Task: estimate the r2SCAN on HSE06 geometries result for a defect pair of Cl on the O site and La on the Zr site (Cl_{O}–La_{Zr}) in baddeleyite (ZrO2) (net charge +1, electron spin 1/2, host O site with 3 bonds to Zr averaging 2.09 Å, symmetry close to C1) (remark: this charge is never the stable one).
Answer: combined contribution of all chlorine atoms to the net spin magnetisation 0.16 electrons, combined contribution of all lanthanum atoms to the net spin magnetisation 0.00 electrons, combined contribution of all oxygen atoms to the net spin magnetisation 0.85 electrons and combined contribution of all zirconium atoms to the net spin magnetisation -0.01 electrons